DFT results

Compound; Symmetry; System; Theory; Remark; Surface energy γ [J/m2]
B2 ZrRu; Pm-3m; (110) surface, 9.1 Å film; DFT-PBE; doubtful: it includes the strain energy of another functional's geometry; 2.09
C49 TiSi2; Cmcm; (001) surface, 9.0 Å film; SevenNet-l3i5 (machine-learned potential); -; 1.81
TiNbO4; Cmmm; (010) surface, 13.5 Å film; DFT-PBEsol; -; 0.58
ZrN(10-10) surface; P6_3/mmc, hexagonal; 5.5-Å-thick slab; DFT (LDA); -; 2.51
In2PBr(100) surface; Pmn2_1, orthorhombic; 4.1-Å-thick slab; RPBE; doubtful: it includes the strain energy of another functional's geometry; -0.09
PtPb(10-10) surface; P6_3/mmc, hexagonal; 14.9-Å-thick slab; SevenNet-0 (machine-learned potential); -; 0.47
pyrite-type OsS2(001) surface; Pa-3, cubic; 5.7-Å-thick slab; DFT-PBE; -; 1.31
RuNiGe2(001) surface; P2_1/m, monoclinic; 6.3-Å-thick slab; DFT-r2SCAN; doubtful: it includes the strain energy of another functional's geometry; 1.67